Relaxed structures from a DFT study of the reaction Si2H6* → 2 SiH3* on Si-terminated tetragonal WSi2(112) precovered with 4.8 CH3 per nm²

They can include metastable forms and reference structures, such as a clean host or a free molecule. Learned potentials proposed many of the starting structures, and made any amorphous part.

A slab (C6H18Si60W24), relaxed in rev-vdW-DF2 with the first 48 atoms held:
108
Lattice="12.8777 0 0 -3.2607 9.6582 0 0 0 27.5" pbc="T T F"
Si 3.079 3.092 6
Si 9.518 3.092 6
Si -0.154 6.311 6
Si 6.285 6.311 6
Si 3.051 9.531 6
Si 9.49 9.531 6
Si 5.51 2.3 6.67
Si 11.949 2.3 6.67
Si 2.276 5.519 6.67
Si 8.715 5.519 6.67
Si -0.957 8.739 6.67
Si 5.482 8.739 6.67
W 1.479 1.485 7.322
W 7.918 1.485 7.322
W 4.685 4.705 7.322
W 11.124 4.705 7.322
W 1.451 7.924 7.322
W 7.89 7.924 7.322
Si 3.887 0.671 7.973
Si 10.326 0.671 7.973
Si 0.654 3.89 7.973
Si 7.093 3.89 7.973
Si 3.86 7.109 7.973
Si 10.299 7.109 7.973
Si 3.085 3.098 8.643
Si 9.524 3.098 8.643
Si -0.148 6.317 8.643
Si 6.29 6.317 8.643
Si 3.057 9.537 8.643
Si 9.496 9.537 8.643
W 5.493 2.283 9.294
W 11.932 2.283 9.294
W 2.26 5.503 9.294
W 8.699 5.503 9.294
W -0.973 8.722 9.294
W 5.465 8.722 9.294
Si 1.462 1.468 9.946
Si 7.901 1.468 9.946
Si 4.668 4.688 9.946
Si 11.107 4.688 9.946
Si 1.435 7.907 9.946
Si 7.874 7.907 9.946
Si 3.893 0.676 10.616
Si 10.332 0.676 10.616
Si 0.66 3.896 10.616
Si 7.099 3.896 10.616
Si 3.866 7.115 10.616
Si 10.304 7.115 10.616
W 9.513 3.081 11.235
W -0.133 6.332 11.245
W 6.288 6.321 11.25
W 3.087 3.101 11.259
W 3.062 9.538 11.261
W 9.49 9.54 11.254
Si 5.519 2.298 11.893
Si 11.913 2.324 11.883
Si 2.275 5.52 11.88
Si 8.741 5.487 11.885
Si -0.955 8.738 11.877
Si 5.477 8.752 11.876
Si 1.444 1.457 12.782
Si 7.939 1.519 12.777
Si 4.659 4.68 12.792
Si 1.427 7.906 12.794
Si 7.879 7.89 12.751
Si 10.988 4.563 13.041
W 3.896 0.694 13.136
W 0.668 3.907 13.132
W 7.113 3.924 13.143
W 10.323 7.121 13.128
W 10.373 0.699 13.186
W 3.885 7.132 13.167
Si -0.208 6.261 13.826
Si 6.271 6.265 13.849
Si 3.035 3.059 13.863
Si 3.004 9.543 13.853
Si 9.486 9.472 13.852
Si 9.372 2.963 14.318
Si 5.558 8.728 14.334
Si 12.1 2.263 14.5
Si 5.487 2.406 14.515
Si 2.289 5.563 14.501
Si 8.736 5.583 14.486
Si -0.924 8.792 14.502
C 9.1 2.656 16.204
H 9.165 1.577 16.407
C -0.522 2.225 16.389
C 5.385 2.33 16.419
C 2.297 5.564 16.403
C 8.707 5.872 16.371
C -0.915 8.752 16.404
H 8.109 3.022 16.5
H 8.521 6.947 16.529
H 0.545 2.014 16.564
H 4.478 1.796 16.735
H 2.13 0.1 16.798
H 6.262 1.806 16.828
H -0.739 3.215 16.82
H 9.848 3.169 16.824
H 5.369 3.351 16.834
H 1.559 4.859 16.814
H 3.301 5.289 16.763
H 9.689 5.63 16.807
H 2.074 6.579 16.769
H -1.654 8.042 16.804
H 0.09 8.462 16.752
H 11.746 1.464 16.895
H 7.93 5.292 16.888
